formula	space group	case	functional	remark	result
SrRu2Zn2B	#123	(001) surface, terminated by Sr over Zn	r2SCAN	-	work function Φ 2.58 eV
Zr3O	#155	(0001) surface, terminated by 3 Zr over O and, on the other side, terminated by O over 3 Zr	r2SCAN	-	γ_avg 1.94 J m⁻²; average tensile surface stress (τ11 + τ22)/2 0.6 N/m
YMn6Ge6	#191	neutral Mn vacancy, Mn-rich	r2SCAN	-	energy of formation 1.56 eV
Cr2VTe4	#12	(100) surface, terminated by Te over Cr	r2SCAN	-	work function Φ 5.04 eV
RbBe2P3O10	#15	interstitial H atom	HSE06	-	E(+/−) - E_VBM 4.17 eV; E_CBM - E(+/−) 3.43 eV
CdSbS2Cl	#62	substitutional N on the S site, site 4c at 0.24 0.25 0.33, in the growth that favours it most	r2SCAN with HSE06 band edges	further charges may be stable	formation energy with the Fermi level at midgap 2.52 eV
GaN	-	substitutional P on the N site paired with an interstitial Be atom	HSE06	-	net spin moment at charge +2 0 μB
Lu2Sn2O7	Fd-3m	F on O's site, site 48f at 0.41 0.12 0.12	r2SCAN with HSE06 band edges	-	E(+/−) - E_VBM 3.77 eV; E_CBM - E(+/−) 0.65 eV